Simulation summary

DFT-r2SCAN predicts that SnSi2Ge3 in P3m1 (+1% uniaxial strain parallel to [0001]) has a volume per atom of 23.8 Å3/atom.
PBE+D3(BJ) gives ice VIII (H2O) a hole effective mass (harmonic mean over directions) of 3.528 m_0.
DFT-PBE gives CuPtTa2 in P4/mmm a DOS within ~0.2 eV of E_F of 0.906 states/eV per atom.
DFT (LDA) gives Ag4AsI in I4/mmm a formation energy from the elements of 0.25 eV per atom.
DFT-PBE predicts that pyrochlore Mn2Y2O7 (ferromagnetic (001) sheets with alternating magnetization) has a largest local spin magnetic moment μ_spin of 2.883 Bohr magnetons.
DFT (LDA) gives TaHfVTe6 in P3m1 a net magnetization of 0.10 μB/atom.
LDA (VWN) predicts that SnCSi6 in R3m (+1.5% biaxial strain in the (0001) plane) (remark: doubtful) has a DOS within ~0.2 eV of E_F of 0.092 states/eV per atom.
DFT-PBEsol predicts that Fe3Pd in Fm-3m has a DOS within ~0.2 eV of E_F of 0.932 states/eV per atom, a mean magnitude of the group velocity on the Fermi surface of 2.570 10⁵ m/s, a largest local spin magnetic moment μ_spin of 2.892 Bohr magnetons, a polycrystalline shear modulus in the Voigt-Reuss-Hill approximation of 61.22 GPa, an E_Hill of 166.4 GPa and a C11 of 234.5 GPa.
PBE+U gives Zn4Ru3Os3Gd10 in R3 a largest local spin magnetic moment μ_spin of 6.960 Bohr magnetons.
SevenNet-l3i5 (machine-learned potential) gives Ga3AlSb4 in Pmm2 a volume per atom of 29.7 Å3/atom.
DFT-PBEsol predicts that TiCaBaO4 in I4mm (remark: without LO-TO splitting) has a maximum zone-center phonon frequency (no LO-TO splitting) of 609 cm^-1.
DFT-PBEsol gives HgY in Pm-3m a C44 of 39.15 GPa, a Poisson's ratio (Voigt–Reuss–Hill average) of 0.334, a polycrystalline longitudinal elastic wave velocity v_l of 3.372 km s⁻¹, a polycrystalline transverse sound velocity of 1.685 km s⁻¹ and a Debye characteristic temperature from elastic data of 193.4 K.